DFT results

r²SCAN gives Heusler Co2FeGe in Fm-3m a strongest Raman line of 249 cm-1.